Calculated properties

SnAs$_{2}$ (space group Pnnm, no. 58) was studied in r2SCAN, where its density equals 5.94 g/cm³, its energy above competing phases equals 61 meV/atom, its cohesive energy equals 2.99 eV/atom and its states at Fermi level equals 0.31 per eV per atom.
HgZn2BeTe4 (space group P-42m) was studied in r2SCAN, where its density equals 6.19 g/cm³, its energy above competing phases equals 30 meV/atom and its cohesive energy equals 2.46 eV/atom.
Na2Mo3Se4 (space group P-1) was studied in r2SCAN, where its density equals 5.67 g/cm³, its energy above competing phases equals 69 meV/atom and its cohesive energy equals 4.03 eV/atom.
ordered Cs$_{0.5}$Na$_{2}$Li$_{0.5}$Lu$_{5}$O$_{9}$ (space group C2/m, no. 12) was studied in r2SCAN, where its density equals 7.31 g/cm³, its energy above competing phases equals 43 meV/atom and its cohesive energy equals 6.22 eV/atom.
PdSeO$_{3}$ (space group P2$_{1}$/m, no. 11) was studied in r2SCAN+rVV10, where its density equals 5.16 g/cm³, its energy above competing phases equals 5 meV/atom and its cohesive energy equals 3.84 eV/atom.
Within r2SCAN, Hf1 La2 O6 Ru1 (space group No. 14) is found to have a density of 8.18 g/cm³, an energy above competing phases of 138 meV/atom and a cohesive energy of 6.86 eV/atom.
Within r2SCAN+rVV10, ordered Mg$_{0.2}$Cd$_{0.8}$Te (space group I$\bar{4}$m2, no. 119) is found to have a density of 5.37 g/cm³, an energy above competing phases of 1 meV/atom and a cohesive energy of 2.58 eV/atom.
Na4CaMgPd4 (space group Cmmm) was studied in r2SCAN, where its density equals 4.47 g/cm³, its energy above competing phases equals 119 meV/atom, its cohesive energy equals 2.73 eV/atom and its states at Fermi level equals 0.27 per eV per atom.
As measured, AlO(OH) (Pnma) has a density of 3.4 g/cm³ (diaspore). diaspore (AlO(OH)) (space group Pnma) was studied in r2SCAN, where its density equals 3.38 g/cm³ and its cohesive energy equals 5.40 eV/atom.
ordered Hf$_{1.5}$Ti$_{1.5}$Os$_{4}$Sn (space group Pm$\bar{3}$m, no. 221) was studied in r2SCAN+rVV10, where its density equals 15.93 g/cm³, its energy above competing phases equals 64 meV/atom, its cohesive energy equals 7.43 eV/atom and its states at Fermi level equals 0.07 per eV per atom.
Within r2SCAN+rVV10, CsCdThPSe$_{2}$ (space group Cmcm, no. 63) is found to have a density of 5.90 g/cm³, an energy above competing phases of 12 meV/atom and a cohesive energy of 4.29 eV/atom.
Within r2SCAN, Y$_{4}$Si$_{3}$ (space group I$\bar{4}$3d, no. 220) is found to have a density of 4.30 g/cm³, an energy above competing phases of 6 meV/atom, a cohesive energy of 5.18 eV/atom and a states at Fermi level of 0.07 per eV per atom.
BaSr2AgCdS3F3 (space group P-4m2) was studied in r2SCAN, where its density equals 4.97 g/cm³, its energy above competing phases equals 26 meV/atom and its cohesive energy equals 4.47 eV/atom.
Within r2SCAN, Ti$_{3}$Au$_{2}$C$_{2}$ (space group P6$_{3}$mc, no. 186) is found to have a density of 9.92 g/cm³, an energy above competing phases of 20 meV/atom, a cohesive energy of 5.92 eV/atom and a states at Fermi level of 0.42 per eV per atom.
Within r2SCAN, Na2SnSe2 (space group P2/c) is found to have a density of 3.88 g/cm³, an energy above competing phases of 109 meV/atom and a cohesive energy of 2.97 eV/atom.
Zr$_{7}$Te$_{6}$ (space group Immm, no. 71) was studied in r2SCAN+rVV10, where its density equals 7.49 g/cm³, its energy above competing phases equals 62 meV/atom, its cohesive energy equals 5.32 eV/atom and its states at Fermi level equals 0.24 per eV per atom.